Calculated properties

m-HfO₂, Hf-site Nb, charge -1, spin 1, about C1 symmetry, nucleus: Hf with 7 O at 2.04 to 2.27 Å, 3.41 Å from the atom with the most spin, mean of 2 alike by HSE06 (remark: hardly checked against measurements for such a metal; the isotropic part lacks core polarization) => hafnium-177 hyperfine interaction tensor eigenvalue closest to zero 5.37 MHz, ¹⁷⁷Hf HFC principal value Aii (second largest in magnitude) 5.74 MHz, largest-magnitude principal value of the ¹⁷⁷Hf hyperfine tensor 5.87 MHz